Calculated properties

r2SCAN meta-GGA predicts that Al replacing In (AlIn) in AuIn2La3Mg3 (P31m) (sublattice concentration 1/12) has a substitution energy of 0.6 eV.
DFT (PBEsol) predicts that Ge replacing Al (GeAl) in Al3Hf3Rh2 (P-62m) (sublattice concentration 1/9) has a substitution energy of -0.2 eV.
optB86b-vdW gives Bi replacing W (BiW) (next to 1 S and 5 Se) in S3Se5TaW3 (P1) (sublattice concentration 1/6) (remark: doubtful: it includes the strain energy of another functional's geometry) a substitution energy of 4.8 eV.
r2SCAN meta-GGA gives Ta replacing Zr (TaZr) in AlLiPdZr (F-43m) (sublattice concentration 1/8) a substitution energy of 1.8 eV.
r2SCAN meta-GGA predicts that In replacing Ge (InGe) in GeLaMn (P4/nmm) (sublattice concentration 1/8) has a substitution energy of 1.0 eV.
DFT (PBEsol) gives Al replacing Sn (AlSn) in Cu2S4SnZn (P-42c) (sublattice concentration 1/4) a substitution energy of -1.5 eV.
SCAN+rVV10 predicts that H substituting for O in LiNbO3-type MgTiO3 (R3c) (1 in 24) (remark: doubtful: it includes the strain energy of another functional's geometry) has a substitution energy of 5.5 eV.
r2SCAN+SOC gives Sb replacing Si (SbSi) in B2 RuSi (sublattice concentration 1/16) (remark: doubtful) a substitution energy of 2.9 eV.
MACE-MPA-0 (machine-learned potential) gives Re replacing Ge (Re_Ge) in A15 GeV3 (sublattice concentration 1/8) a substitution energy of 0.5 eV.
DFT-LDA predicts that Bi replacing Pt (BiPt) in PtS6Zr2 (P-3m1) (sublattice concentration 1/4) (remark: doubtful: it includes the strain energy of another functional's geometry) has a substitution energy of 1.3 eV.
DFT (PBEsol) gives Rh replacing Cr (RhCr) (3-fold site) in C6Cr23 (Fm-3m) (sublattice concentration 1/23) a substitution energy of 1.0 eV.
HSE06 hybrid DFT predicts that As substituting for Sb in InGaPSb (P3m1) (1 in 9) has a substitution energy of -0.4 eV.